Calculated properties

Crystal  Functional  Remark  Result
amorphous Hf$_{20.1}$Y$_{8.4}$Al$_{7.1}$La$_{6.3}$O$_{29.1}$N$_{29.1}$  r2SCAN+rVV10  a learned potential made the glass; this method failed its lab check; its conductivities tend to be low  k$_{AF}$ (T = 600 K) 0.846 W/m-K
amorphous Bi-Ge-Te-O (cation ratio Bi:Ge:Te = 44:5:51)  r2SCAN+rVV10  a learned potential made the glass; this method failed its lab check; its conductivities tend to be low  k$_{AF}$ (T = 600 K) 0.526 W/m-K
amorphous Si-Al-Ge-O (cation ratio Si:Al:Ge = 61:30:9)  r2SCAN+rVV10  a learned potential made the glass; this method failed its lab check; its conductivities tend to be low  k$_{AF}$ (T = 600 K) 1.06 W/m-K
amorphous IGTO (In:Ga:Sn = 61:29:10)  r2SCAN+rVV10  a learned potential made the glass; this method failed its lab check; its conductivities tend to be low  k$_{AF}$ (T = 600 K) 0.863 W/m-K
amorphous La-Nb-O (cation ratio La:Nb = 51:49)  r2SCAN+rVV10  a learned potential made the glass; this method failed its lab check; its conductivities tend to be low  k$_{AF}$ (T = 600 K) 0.822 W/m-K
amorphous Al61Mg23Sr16 oxynitride with 47% N  r2SCAN+rVV10  a learned potential made the glass; this method failed its lab check; its conductivities tend to be low  k$_{AF}$ (T = 100 K) 0.446 W/m-K; k$_{AF}$ (T = 150 K) 0.687 W/m-K; k$_{AF}$ (T = 200 K) 0.864 W/m-K; k$_{AF}$ (T = 250 K) 0.991 W/m-K; k$_{AF}$ (T = 400 K) 1.20 W/m-K; k$_{AF}$ (T = 500 K) 1.26 W/m-K
amorphous germanium-silicon-tellurium-sulfur (19 at.% Ge, 30 at.% Si, 14 at.% Te and 37 at.% S)  r2SCAN+rVV10  a learned potential made the glass; this method failed its lab check; its conductivities tend to be low  k$_{AF}$ (T = 100 K) 0.162 W/m-K; k$_{AF}$ (T = 150 K) 0.182 W/m-K; k$_{AF}$ (T = 200 K) 0.191 W/m-K; k$_{AF}$ (T = 250 K) 0.197 W/m-K; k$_{AF}$ (T = 400 K) 0.204 W/m-K; k$_{AF}$ (T = 500 K) 0.206 W/m-K
amorphous Sn/Ga/Zn-doped In$_{2}$O$_{3}$ (6 cation % Sn, 5 cation % Ga and 5 cation % Zn)  r2SCAN+rVV10  a learned potential made the glass; this method failed its lab check; its conductivities tend to be low  k$_{AF}$ (T = 100 K) 0.449 W/m-K; k$_{AF}$ (T = 150 K) 0.591 W/m-K; k$_{AF}$ (T = 200 K) 0.689 W/m-K; k$_{AF}$ (T = 250 K) 0.755 W/m-K; k$_{AF}$ (T = 400 K) 0.854 W/m-K; k$_{AF}$ (T = 500 K) 0.883 W/m-K